Calculated properties

With hybrid DFT (HSE06), we obtain for BiSc₃(BO₃)₄ (R32, No. 155) a magnetization M of 0.00 μB/atom. With DFT (r2SCAN), we obtain for the (105) facet of TaMo₂ (I4/mmm, No. 139) an E_vac − EF of 4.21 eV. With r2SCAN+U, at the ground state's structure, we obtain for Sr₃Sc₄O₉ (R3, No. 146) a predicted Ce³⁺ 5d level position below the host CBM of 0.81 eV. With DFT (r2SCAN), we obtain for the (110) facet of Ti₂FeRu₂Rh₃B₂ (Pbam, No. 55) a γ_surf of 2.58 J/m^2. With DFT (r2SCAN), we obtain for K₃AuTe (Cmcm, No. 63) a volume per atom of 39.9 Å³ per atom. Calculations on AgZn₂O(BO₃) (P2₁/c, No. 14) with DFT (r2SCAN) yield a formation energy from the elements of -1.60 eV per atom. Calculations on CaZnBi2 (P4/nmm) with r2SCAN+rVV10 (remark: with spin-orbit coupling) yield an energy relative to the most stable decomposition products of 52 meV per atom. Calculations on a H interstitial defect in Ag₂GeS₃ (Cmc2₁, No. 36) with the study of a defect (r2SCAN, against HSE06's band edges) yield a defect formation energy at mid-gap under the most favorable growth conditions of 1.07 eV.